Calculated properties

orthorhombic lead selenide (PbSe) (Cmcm, #63), with the lattice vectors of PbS by r2SCAN+rVV10 -> mean distance to the closest neighbouring atom 2.808 Å, mean distance between the selenium site and the 5 closest atoms 2.940 Å